DFT (PBEsol) run on α-titanium (space group P6_3/mmc, No. 194), (10-11) slab, 19.8 Å film finished: near-Fermi-level density of states (DOS, window half-width ≈ 0.2 eV) = 1.379 states/eV per atom